Calculated properties

Compound	System	Functional	Remark	Result
P4/mbm V3B2(201) on Pnma YScO3(001)	-	r2SCAN+rVV10 with HSE06 band edges	this method failed a lab check: a barrier's change between two metals on one substrate	electron Schottky barrier 2.25 eV; hole Schottky barrier 4.05 eV
SrHBr(001) with a Zr3AlN(001) overlayer	-	r2SCAN+rVV10	this method failed a lab check: work of separation	interface separation energy 0.54 J/m2
Mg–In2AsP(001) interface	-	r2SCAN with HSE06 band edges	this method failed a lab check: a barrier's change between two contacts on one III–V crystal; this method failed a lab check: a barrier's change between two nitrides or other such compounds on Si or Ge	electron Schottky barrier -0.25 eV; hole Schottky barrier 1.00 eV
TaNi3 on Si(001)	-	r2SCAN with HSE06 band edges	this method failed its lab check	electron Schottky barrier 0.50 eV; hole Schottky barrier 0.62 eV
Pnma Sb2S3(100) on R3c BiFeO3(11-20)	-	r2SCAN+rVV10 with HSE06 band edges	-	valence band lineup (Sb2S3 measured from BiFeO3) 1.17 eV; conduction band lineup (Sb2S3 measured from BiFeO3) -0.43 eV
R-3m CuGaO2(01-12) on Fm-3m NiO(100)	-	r2SCAN+rVV10	-	interface separation energy 1.83 J/m2; shortest interatomic distance across the interface 1.96 Å; interface dipole (ID) 1.07 eV
Pt6Si5(001)/InSe(0001) [P-6m2] Schottky contact	-	r2SCAN+rVV10 with HSE06 band edges	this method failed a lab check: a barrier's change between two metals on one substrate	electron Schottky barrier -0.07 eV; hole Schottky barrier 1.17 eV
Ta2Si–GaN(0001) interface	-	r2SCAN with HSE06 band edges	this method failed its lab check	electron Schottky barrier 0.37 eV; hole Schottky barrier 2.79 eV
YC2–GaN(000-1) interface	-	r²SCAN	-	areal energy density of the interface 0.91 J/m2
YIn3–c-BN(110) interface	-	r2SCAN with HSE06 band edges	this method failed its lab check	electron Schottky barrier 2.44 eV; hole Schottky barrier 3.34 eV
VN–BAs(001) interface	-	r2SCAN with HSE06 band edges	this method failed a lab check: a barrier's change between two contacts on one III–V crystal; this method failed a lab check: a barrier's change between two nitrides or other such compounds on Si or Ge	electron Schottky barrier 1.34 eV; hole Schottky barrier 0.42 eV
IrGe–Si(111) interface	-	r²SCAN	-	areal energy density of the interface -0.13 J/m2
N replacing Si at the interface between Si(001) and SiO2, dimer interface model	1.69×10¹⁴ per cm²	HSE06	another sort of site lies lower; a lone dopant may differ; an idealized interface; this method failed its lab check	segregation energy from bulk Si -1.11 eV; dopant-induced potential step at the SiO2/Si interface (positive when SiO2 bands rise relative to Si) -0.04 eV
Pt3Al/a-Al2O3 stack	-	r²SCAN	a learned potential made the glass	vacuum work function of the separated metal slab 4.954 eV; rigid work of separation 1.527 J/m2
Ta2Si–diamond(111) interface	-	r²SCAN	-	areal energy density of the interface 2.87 J/m2
ScB2–SiGe(110) interface	-	r²SCAN	-	areal energy density of the interface 1.00 J/m2
crystalline MoTiC2/a-HfO2 stack, interfacial oxygen 7 nm⁻²	-	r2SCAN with HSE06 band edges	a learned potential made the glass; doubtful	hole Schottky barrier 3.765 eV
ZnF2(110) covered by Cu(111)	-	r2SCAN+rVV10	-	interfacial distance 1.89 Å
CaCN2(01-12) with a MgPdF6(01-12) overlayer	-	r2SCAN+rVV10	-	interface separation energy 0.76 J/m2; shortest interatomic distance across the interface 2.19 Å; interface dipole (ID) 2.62 eV
SiC(110) [F-43m] with a hexagonal BN(0001) overlayer	-	r2SCAN+rVV10	-	interface separation energy 0.37 J/m2; shortest interatomic distance across the interface 3.17 Å; interface dipole (ID) -0.56 eV
Rh(110) with a monoclinic Al2O3(100) overlayer	-	r2SCAN+rVV10	an idealized interface; this method failed its lab check	reciprocal of the frozen-ion interface capacitance per unit area 0.2 m²/F; extra SiO₂-equivalent thickness with electronic screening only 0.1 Å
junction between Mg0.6875Cd0.3125Se and Zn0.625Hg0.375Se on a (001) InP substrate	-	HSE06 + spin-orbit coupling	-	conduction band lineup (Zn0.625Hg0.375Se measured from Mg0.6875Cd0.3125Se) -0.871 eV; valence band lineup (Mg0.6875Cd0.3125Se measured from Zn0.625Hg0.375Se) -0.729 eV; calculated band gap Eg of Mg0.6875Cd0.3125Se 2.694 eV; calculated band gap Eg of Zn0.625Hg0.375Se 1.094 eV
Mo2GaC(0001) with a LaZn5(0001) overlayer	-	r2SCAN+rVV10	-	interface separation energy 4.32 J/m2; shortest interatomic distance across the interface 2.68 Å; ΔΦ (LaZn5 relative to Mo2GaC) 0.06 eV
TiO2-terminated SrTiO3(001) covered by Re(0001)	-	r2SCAN+rVV10	-	interfacial distance 1.83 Å
Ag(111) on HfSiO4(100) (zircon structure)	-	r2SCAN+rVV10	this method failed a lab check: a work of adhesion's change between two substrates	work of interfacial separation per unit area 0.67 J/m2; effective work of adhesion min(W_sep, 2γ_metal) 0.67 J/m2; Young–Dupré contact angle 117 deg
Pm-3m Mg3NF3(100) on I4/mmm Ba2ZrO4(001)	-	r2SCAN+rVV10	-	interface separation energy 2.20 J/m2; shortest interatomic distance across the interface 1.96 Å; interface dipole (ID) 0.60 eV
Fd-3m ZnGa2O4(100) on Fm-3m Ir(100)	-	r2SCAN+rVV10	this method missed its lab check	static relative permittivity of the film normal to the interface 10.5
Ti3Cu4–GaP(100) interface	-	r²SCAN	-	areal energy density of the interface -0.41 J/m2
Tl2O(0001) with a NbRh3(111) overlayer	-	r2SCAN+rVV10	this method failed a lab check: work of separation	interface separation energy 1.65 J/m2
hexagonal CdS(10-10) with a MgAg(111) overlayer	-	r2SCAN+rVV10	-	shortest interatomic distance across the interface 2.44 Å; interface dipole (ID) -1.21 eV
Rh3Se8–ZnSe(001) interface	-	r²SCAN	-	areal energy density of the interface 0.83 J/m2
GaS/WSe2 bilayer	-	r2SCAN+rVV10 with HSE06 band edges	this method failed a lab check: barrier for holes	valence band lineup (WSe2 measured from GaS) 1.579 eV